When ThBiNTe2 [P4/nmm, no. 129] is calculated with r2SCAN+rVV10, the E_f is -1.12 eV/atom.